- gaseous VCl3(NHtBu)⁻, triplet, anion of: (tert-butylamido)trichlorovanadium: ωB97X-D3(BJ) highest Cl Hirshfeld spin population 0.07, stockholder spin population of the tert-butylamido ligand 0.02
- gaseous TiCl4(thf)⁺, doublet, cation of: tetrachloro(tetrahydrofuran)titanium: ωB97X-D3(BJ) highest Cl Hirshfeld spin population 0.54, Hirshfeld spin population on the tetrahydrofuran ligand 0.00